compound & space group & functional & shortest Se–neighbor distance in the first coordination shell [Å] & longest Se bond length in the first coordination shell [Å] \\
\hline
Ge$_{8}$SSe$_{7}$ & Pm & rev-vdW-DF2 & 2.578 & 2.608 \\